When HCHO(a) → HCO(a) + H(a) on Ru(0001) precovered with 1.3 hexafluoroacetylacetonato ligands/nm² (1.59 nm² cell, hfac: hexafluoroacetylacetonate) is calculated with optB88-vdW//rev-vdW-DF2 (remark: the same calculation in rev-vdW-DF2 missed its lab check on clean surfaces' barriers), the activation energy from the adsorbed reactant is 0.20 eV and the reverse activation energy relative to the separately adsorbed products is 0.53 eV.